DFT results

atomic F adsorbed as a layer on the Al-terminated (110) face of Al3Ti, 5.7 F atoms/nm²
functional: RPBE on rescaled rev-vdW-DF2 geometries
remark: the same calculation in rev-vdW-DF2 missed its lab check on pure metals
average binding energy per F with μ_F = E(HF, g) − ½ E(H2, g), negative if exothermic: -1.29 eV